DFT results

Compound, Symmetry, Theory, Result
Ag1 Cu4 Pt1, P-1, DFT (r2SCAN), volume per atom 13 Å3/atom
Fe1 Rh1 Sc1 Si2, I-4m2, DFT (r2SCAN), formation energy per atom -0.8 eV atom⁻¹
Al2 La1 Pt2, I4/mmm, DFT (r2SCAN), real part ε1 of the complex permittivity for 633 nm light -11; imaginary part of the dielectric constant at a wavelength of 633 nm 11
Sc1 Zn6 Zr2, P6/mmm, DFT (r2SCAN), volume-specific absorption cross-section σ_abs/V of a small sphere in H₂O (400–700 nm) 20 μm²/μm³; volume-specific absorption cross-section σ_abs/V of a small sphere in H₂O (700–1350 nm) 6.9 μm²/μm³
Ca3 Mn1 O6 Zn1, R-3c, r²SCAN+U, Ca-site Vzz -1.62 ×10²¹ V/m²; η of the EFG at Ca 0.82; Ca quadrupolar coupling constant CQ (absolute value) 1.60 MHz; highest ν_NQR(Ca) 0.318 MHz; Zn-site Vzz -4.20 ×10²¹ V/m²; η of the EFG at Zn 0.00
Co1 O5 Sr3, I4/mcm, r²SCAN+U, Co-site Vzz -2.00 ×10²¹ V/m²; η of the EFG at Co 0.00; Co quadrupolar coupling constant CQ (absolute value) 20.3 MHz; highest ν_NQR(Co) 4.34 MHz
Ag1 Cs2 I6 Nd1, P-3m1, r²SCAN+rVV10, formation energy per atom -1.5 eV atom⁻¹
Al16 Pt7 Zr6, Fm-3m, DFT (r2SCAN), per-atom electron population of the occupied Zr(4d) states 3.2; centre of gravity of the occupied Zr 4d states with respect to the Fermi energy -1.75 eV; per-atom electron population of the occupied Pt(5d) states 9.0; centre of gravity of the occupied Pt 5d states with respect to the Fermi energy -4.73 eV; per-atom electron population of the occupied Al(3p) states 2.3; centre of gravity of the occupied Al 3p states with respect to the Fermi energy -4.14 eV
F8 Ge2 Mo1, P-1, r²SCAN+U+rVV10, C44 24.1 GPa; C55 11.9 GPa; C66 9.4 GPa; C14 -1.1 GPa; C15 4.3 GPa; C16 -0.1 GPa
L12 TiZn3, Pm-3m, DFT (r2SCAN), logarithmic derivative of the magnetic moment with respect to volume 2.13; bulk modulus 112 GPa
In3 Pu1, Pm-3m, DFT (r2SCAN), magnitude of the spin contribution to the plutonium magnetic moment in the presence of SOC 5.03 μ_B
CaIrInSn, Cmc21, DFT (r2SCAN), Ca-site Vzz -3.64 ×10²¹ V/m²; η of the EFG at Ca 0.91; Ca quadrupolar coupling constant CQ (absolute value) 3.60 MHz; highest ν_NQR(Ca) 0.702 MHz; In-site Vzz 11.1 ×10²¹ V/m²; η of the EFG at In 0.01
Ba2 Ca1 Cu2 O8 Tl2, I4/mmm, r²SCAN+U, "free-carrier plasma frequency 1.00 eV; rms band velocity at the Fermi level 2.74 ×10⁵ m/s; ρ0 × λ 144 ×10⁻¹⁶ Ω m²; lowest Drude plasma frequency 0.11 eV; ωp,max 1.23 eV; product of resistivity and electron mean free path along the most favourable axis 96.6 ×10⁻¹⁶ Ω m²"
Fe1 Ir2, C2/m, DFT (r2SCAN), PDOS(EF) of iron 3d orbitals per eV per atom of Fe 0.57; PDOS(EF) of iridium 5d orbitals per eV per atom of Ir 0.68
Sc2MnFe2, Pmmn, DFT (r2SCAN), magnetic moment per atom 0.0 μB per atom
La1 Lu3 S6, P21/m, DFT (r2SCAN), C11 130 GPa; C12 38.9 GPa; C13 56.4 GPa; C22 140 GPa; C23 54.5 GPa; C33 142 GPa